Simulation summary

Crystal  Symmetry  System  Functional  Remark  Result
Ta  Im-3m  free-standing 1.17 nm thick (110) film, 5 atomic layers, with 6.5 Cl atoms/nm² adsorbed in an ordered layer on the top face  r²SCAN  -  relaxed d_1,2 (top layer = 1) 2.278 Å; relaxed d_2,3 (top layer = 1) 2.326 Å; relaxed d_3,4 (top layer = 1) 2.348 Å
tetragonal Al$_{2}$Cu  I4/mcm, #140  isolated 1.13 nm thick (110) slab, slab of 11 atomic layers cleaved to leave Al 0.77 Å above the underlying Cu plane on each face  r²SCAN  -  relaxed d_1,2 (top layer = 1) 0.483 Å; relaxed d_2,3 (top layer = 1) 0.681 Å; relaxed d_3,4 (top layer = 1) 1.420 Å
MoP  P-6m2  free-standing 2.39 nm thick (0001) film, 15 atomic layers, both faces Mo-terminated  r²SCAN  -  relaxed d_1,2 (top layer = 1) 1.392 Å; relaxed d_2,3 (top layer = 1) 1.685 Å; relaxed d_3,4 (top layer = 1) 1.574 Å
MoSi2  I4/mmm  free-standing 0.68 nm thick (110) film, 3 atomic layers, with 5.6 F atoms/nm² adsorbed in an ordered layer on the top face  r²SCAN  -  relaxed d_1,2 (top layer = 1) 2.287 Å; relaxed d_2,3 (top layer = 1) 2.215 Å
orthorhombic TiSi  Pnma, #62  isolated 0.91 nm thick (010) slab, 5 monolayers  r²SCAN  -  relaxed d_1,2 (top layer = 1) 1.766 Å; relaxed d_2,3 (top layer = 1) 1.832 Å; relaxed d_3,4 (top layer = 1) 1.832 Å
cubic TiN  Fm-3m, #225  isolated 0.64 nm thick (100) slab, 3-atomic-layer slab, ordered H adsorption on the top side at a coverage of 5.6 × 10¹⁴ atoms/cm²  r²SCAN  the adsorbed layer is unstable against desorbing as molecules  relaxed d_1,2 (top layer = 1) 2.125 Å; relaxed d_2,3 (top layer = 1) 2.096 Å
CoSi2  Fm-3m  free-standing 1.23 nm thick (111) film, 12 atomic layers, both faces Si-terminated and cut 0.77 Å above the next Co layer  r²SCAN  -  relaxed d_1,2 (top layer = 1) 0.652 Å; relaxed d_2,3 (top layer = 1) 0.751 Å; relaxed d_3,4 (top layer = 1) 1.533 Å
Al  Fm-3m  free-standing 0.69 nm thick (111) film, 3 atomic layers  r²SCAN  -  relaxed d_1,2 (top layer = 1) 2.287 Å; relaxed d_2,3 (top layer = 1) 2.287 Å